MACE-MPA-0 (machine-learned potential) run on CrMn2AuN (space group P2), arsenic on the gold site, site fraction 1/6 (remark: doubtful) finished: substitutional energy = 0.24 eV
PET-OMat-S (machine-learned potential) run on Sc3Rh2In4 (space group P-6), Cd substituting for In (12-fold site), 1 in 12 finished: substitutional energy = 0.39 eV
SevenNet-0 (machine-learned potential) run on 2H-zinc monoselenide, silver on the zinc site, site fraction 1/18 finished: substitutional energy = 1.33 eV
optB88-vdW run on AgAlS2 (space group Pna21), Cl substituting for S (site 2 of 2), 1 in 16 (remark: doubtful: it includes the strain energy of another functional's geometry) finished: substitutional energy = 1.66 eV
LDA run on Mg6GaSn (space group P4/mmm), Al substituting for Sn, 1 in 8 (remark: doubtful: it includes the strain energy of another functional's geometry) finished: substitutional energy = 0.48 eV
r2SCAN+SOC run on Sc3Zn4Si2 (space group P31m), germanium on the silicon site, site fraction 1/6 finished: substitutional energy = -0.09 eV
optB86b-vdW run on InGa6As7 (space group Cm), Te substituting for As (site 5 of 7), 1 in 21 (remark: doubtful: it includes the strain energy of another functional's geometry) finished: substitutional energy = 0.45 eV
PET-MAD-S 1.6 (machine-learned potential) run on Zr6PtPd (space group Pm-3), sodium on the zirconium site, site fraction 1/24 finished: substitutional energy = 1.80 eV
r²SCAN run on VSi2 (vanadium disilicide) (space group P3212), cobalt on the silicon site, site fraction 1/18 finished: substitutional energy = 1.43 eV
HSE run on Sr2Ag4BiSb3 (space group P-4m2), germanium on the antimony site (4-fold site), site fraction 1/12 (remark: doubtful) finished: substitutional energy = 0.36 eV
HSE run on La2AuIn8 (space group P4/mmm), Gd substituting for La, 1 in 8 finished: substitutional energy = 0.48 eV
MACE-MPA-0 (machine-learned potential) run on UAu2Sn (space group R-3m), aluminum on the tin site, site fraction 1/8 finished: substitutional energy = -0.31 eV
TM run on TiPt9Pd2 (space group P4/mmm), In substituting for Pd, 1 in 4 (remark: doubtful: it includes the strain energy of another functional's geometry) finished: substitutional energy = -1.33 eV
r2SCAN+rVV10 run on TiIrCoAl (space group F-43m), copper on the iridium site, site fraction 1/8 (remark: doubtful: it includes the strain energy of another functional's geometry) finished: substitutional energy = 2.19 eV
GGA-PBEsol run on SrCa5S6 (space group C2/m), selenium on the sulfur site (site 1 of 2), site fraction 1/18 finished: substitutional energy = 0.41 eV
MACE-MPA-0 (machine-learned potential) run on chalcopyrite silver aluminium diselenide, lead on the silver site, site fraction 1/10 finished: substitutional energy = 0.54 eV
BEEF-vdW run on Na2MnGeO4 (space group Pc), antimony on the manganese site, site fraction 1/4 (remark: doubtful: it includes the strain energy of another functional's geometry) finished: substitutional energy = 3.18 eV
r²SCAN run on SrWO4 (strontium tungsten oxide) (space group C2/c), lead on the strontium site, site fraction 1/4 finished: substitutional energy = 4.82 eV
HSE run on TaIr (space group Pmma), manganese on the iridium site (site 1 of 2), site fraction 1/12 finished: substitutional energy = 3.25 eV
HSE run on Mg2ZrRh (space group F-43m), Sn substituting for Mg (next to 4 Mg and 4 Zr), 1 in 16 finished: substitutional energy = -1.12 eV
GGA-PBEsol run on Ti5Cu (space group Cmmm), platinum on the copper site, site fraction 1/6 finished: substitutional energy = -1.93 eV
TM run on Ba2PdZn4Ge3 (space group C222), gallium on the zinc site (site 1 of 3), site fraction 1/12 (remark: doubtful: it includes the strain energy of another functional's geometry) finished: substitutional energy = -0.20 eV
HSE run on BaMnGa3 (space group P4/mmm), Ge substituting for Ga, 1 in 18 (remark: doubtful: it includes the strain energy of another functional's geometry) finished: substitutional energy = -0.02 eV
PET-OMat-S (machine-learned potential) run on Al2O3 (space group Pbcn), Pb substituting for Al, 1 in 16 (remark: doubtful: the cell isn't fully relaxed) finished: substitutional energy = 7.88 eV
vdW-DF-C09 run on kagome potassium vanadium antimonide, gallium on the antimony site (6-fold site), site fraction 1/15 (remark: doubtful: it includes the strain energy of another functional's geometry) finished: substitutional energy = -0.05 eV
MACE-MPA-0 (machine-learned potential) run on In4Sn3O12 (space group P1), Ga substituting for In (site 3 of 4), 1 in 8 finished: substitutional energy = -0.27 eV
r2SCAN+SOC run on SrRhZnIn (space group R3m), Au substituting for Rh, 1 in 8 (remark: doubtful: it includes the strain energy of another functional's geometry) finished: substitutional energy = -0.31 eV
r²SCAN run on CuGa4Al (space group I4/mcm), indium on the aluminum site, site fraction 1/4 finished: substitutional energy = 0.47 eV
HSE run on IrSn (space group P-3m1), molybdenum on the tin site, site fraction 1/18 finished: substitutional energy = 1.55 eV
GGA-PBEsol run on CaMg2Au2 (space group I4/mmm), Cd substituting for Mg, 1 in 10 finished: substitutional energy = 0.25 eV
HSE run on Ca2MgPt4Al3 (space group P-4m2), indium on the magnesium site, site fraction 1/4 finished: substitutional energy = 0.41 eV
LDA run on B1 potassium hydride, sodium on the potassium site, site fraction 1/16 (remark: doubtful: it includes the strain energy of another functional's geometry) finished: substitutional energy = 0.25 eV